| Formula | Symmetry | Case | Functional | Density of electronic states g(E) within roughly 0.4 eV on either side of the Fermi level [states/eV per atom] |
|---|---|---|---|---|
| rhombohedral Sc₄RuRh₂Sn | R3̄m | bismuth on the tin site, 1 out of 4 | BEEF-vdW | 0.529 |
| tetragonal Zr₄PdAg | P4/mmm | neutral zirconium vacancy (13-fold site), cell size N_atoms = 24 | SCAN+rVV10 | 0.757 |